Simulation summary

1. orthorhombic AgInS2 (Pmm2): revTPSS (remark: doubtful: it includes the strain energy of another functional's geometry) energy relative to the I-42d ordering 9.536 meV per atom